Simulation summary

## polar orthorhombic (Pca21) HfO2 with N on 3.12% of the anion sites and H on 3.12% of the anion sites, stress-free, Hf32O60N2H2 cell, single domain, axis 1 the long one and 3 along the polarization as counted from fluorite
r2SCAN meta-GGA results
remark: not checked against measurements
elastic constant C44: 91 GPa
elastic constant C55: 90 GPa
elastic constant C66: 130 GPa

## o-ZrO2 (Pca21) with 6.25 cation % Al filled layer by layer into adjacent cation planes stacked along [001] and compensating vacancies at 1.56% of the O positions, stress-free, Zr30Al2O63 cell, single domain, axis 1 the long one and 3 along the polarization as counted from fluorite
HSE06 hybrid DFT results
remark: not checked against measurements
elastic constant C44: 76 GPa
elastic constant C55: 58 GPa
elastic constant C66: 104 GPa

## polar orthorhombic (Pca21) ZrO2 with Sc on 12.5% of the cation sites and Mo on 6.25% of the cation sites, stress-free, one quasi-random Zr26Sc4Mo2O64 cell, single domain, axis 1 the long one and 3 along the polarization as counted from fluorite
DFT-LDA results
remark: not checked against measurements
elastic constant C44: 81 GPa
elastic constant C55: 81 GPa
elastic constant C66: 115 GPa

## polar orthorhombic HfO2 (space group 29) with cation-site Lu at 6.25% and compensating O vacancies on 1.56% of the O sublattice, (001) film at -2% biaxial strain, one quasi-random Hf30Lu2O63 cell, single domain, axis 1 the long one and 3 along the polarization as counted from fluorite
r2SCAN+rVV10 results
remark: not checked against measurements
elastic constant C44: 96 GPa
elastic constant C55: 99 GPa
elastic constant C66: 143 GPa

## Pca2_1 Hf0.5Zr0.5O2:(La,Y) with 6.25% La and 6.25% Y on the cation sublattice and 3.12% charge-compensating V_O on the O sublattice, stress-free, one quasi-random Hf14Zr14La2Y2O62 cell, single domain, axis 1 the long one and 3 along the polarization as counted from fluorite
r2SCAN+rVV10 results
remark: not checked against measurements
elastic constant C44: 75 GPa
elastic constant C55: 67 GPa
elastic constant C66: 97 GPa

## polar orthorhombic (Pca21) HfO2 with Ca on 3.12% of the cation sites and Ta on 6.25% of the cation sites, stress-free, one quasi-random Hf29Ta2CaO64 cell, single domain, axis 1 the long one and 3 along the polarization as counted from fluorite
DFT (PBEsol) results
remark: not checked against measurements
elastic constant C44: 89 GPa
elastic constant C55: 90 GPa
elastic constant C66: 131 GPa

## polar orthorhombic (Pca21) HfO2 with Ga on 9.38% of the cation sites and V on 9.38% of the cation sites, stress-free, one quasi-random Hf26Ga3V3O64 cell, single domain, axis 1 the long one and 3 along the polarization as counted from fluorite
DFT-LDA results
remark: not checked against measurements
elastic constant C44: 75 GPa
elastic constant C55: 45 GPa
elastic constant C66: 94 GPa

## polar orthorhombic (Pca21) ZrO2 with Si on 3.12% of the cation sites and Sn on 3.12% of the cation sites, stress-free, one quasi-random Zr30SiSnO64 cell, single domain, axis 1 the long one and 3 along the polarization as counted from fluorite
DFT (PBEsol) results
remark: not checked against measurements
elastic constant C44: 71 GPa
elastic constant C55: 64 GPa
elastic constant C66: 96 GPa

## polar orthorhombic (Pca21) HfO2 with Al on 12.5% of the cation sites and W on 6.25% of the cation sites, stress-free, one quasi-random Hf26Al4W2O64 cell, single domain, axis 1 the long one and 3 along the polarization as counted from fluorite
DFT (PBEsol) results
remark: not checked against measurements
elastic constant C44: 72 GPa
elastic constant C55: 45 GPa
elastic constant C66: 94 GPa

## ferroelectric orthorhombic Hf0.5Zr0.5O2 (space group Pca21) with 1.56% of the anion sites occupied by Se, stress-free, one quasi-random Hf16Zr16O63Se cell, single domain, axis 1 the long one and 3 along the polarization as counted from fluorite
HSE06 hybrid DFT results
remark: not checked against measurements
elastic constant C44: 88 GPa
elastic constant C55: 84 GPa
elastic constant C66: 116 GPa

## polar orthorhombic HfO2 (space group 29) with cation-site Li at 6.25% and compensating O vacancies on 4.69% of the O sublattice, stress-free, one quasi-random Hf30Li2O61 cell, single domain, axis 1 the long one and 3 along the polarization as counted from fluorite
r2SCAN+rVV10 results
remark: not checked against measurements
elastic constant C44: 71 GPa
elastic constant C55: 62 GPa
elastic constant C66: 85 GPa

## Pca2_1 Hf0.5Zr0.5O2:(Al,Ti) with 6.25% Al and 3.12% Ti on the cation sublattice and 1.56% charge-compensating V_O on the O sublattice, stress-free, one quasi-random Zr15Hf14Al2TiO63 cell, single domain, axis 1 the long one and 3 along the polarization as counted from fluorite
HSE06 hybrid DFT results
remark: not checked against measurements
elastic constant C44: 74 GPa
elastic constant C55: 42 GPa
elastic constant C66: 93 GPa